We ran r2SCAN+rVV10 on neutral V$_{O}$ in pyroxene-type BiGaO$_3$ (O-rich regime) and found that its E$_{form}$ is 4.16 eV.

When the (010) surface plane of Ag$_2$CdGeSe$_4$ (Pc, #7) is calculated with r2SCAN meta-GGA (remark: on (010), next to Cd and Se), the E$_a$(H$_2$(g) dissociative adsorption, r2SCAN) is 1.442 eV, the E$_{TS}$ for H$_2$ dissociation in r2SCAN is 1.44 eV and the H$_2$ dissociated-state energy with the fragments next to each other (r2SCAN meta-GGA) is 1.14 eV.

We ran G0W0@r2SCAN on Mg2CdTe3 (Cc) (start: r²SCAN) and found that its minimum over k of E$_c$(k) − E$_v$(k) in r2SCAN-based G0W0 is 3.23 eV and its minimum direct gap minus fundamental gap from G0W0 on top of r2SCAN is 0.00 eV.

We ran r2SCAN meta-GGA on Pd$_5$InSi (P4/mmm, #123) and found that its D$_{calc}$ is 10.23 g/cm³, its E$_{hull}$ (compound itself excluded from the hull) is -18 meV/atom, its atomisation energy per atom is 4.55 eV/atom and its DOS at E$_F$ is 0.27 per eV per atom.

When CuV$_2$S$_4$ (P3m1, #156) is calculated with r2SCAN+rVV10, the V/N is 16.0 Å3/atom.

When the (01$\bar{1}$5) surface plane of Y$_2$Al$_3$Si (R$\bar{3}$m, #166) is calculated with r2SCAN meta-GGA, the γ$_{surf}$ is 1.28 J/m2.

When Na on Ca's site in Ca3Si2O7 (P21/c) is calculated with r2SCAN, against HSE06's band edges, the acceptor level position above E$_v$ is 1.57 eV and the energy separation between the deepest defect level and the nearest band edge is 1.57 eV.

When PKU-5 (Al4B6O15) is calculated with HSE06 hybrid DFT, the calculated minimum direct band gap is 7.93 eV, the D$_{calc}$ is 2.79 g/cm³ and the E$_{hull}$ (compound itself excluded from the hull) is -5 meV/atom.